Simulation summary

r2SCAN+rVV10 gives C₆H₈MnN₈O₄ (space group Pnnm, #58) a mean atoms-in-molecules (AIM) basin volume for Mn of 10.4 Å^3, a mean atoms-in-molecules (AIM) basin volume for C of 7.9 Å^3, a mean atoms-in-molecules (AIM) basin volume for O of 16.5 Å^3, a mean atoms-in-molecules (AIM) basin volume for N of 14.8 Å^3 and a mean atoms-in-molecules (AIM) basin volume for H of 4.5 Å^3.

r2SCAN+rVV10 predicts that Cs₂Pu₃S₆ (cesium plutonium sulfide) (space group C2/m, #12) has a mean atoms-in-molecules (AIM) basin volume for Cs of 38.0 Å^3, a mean atoms-in-molecules (AIM) basin volume for Pu of 20.0 Å^3 and a mean atoms-in-molecules (AIM) basin volume for S of 32.8 Å^3.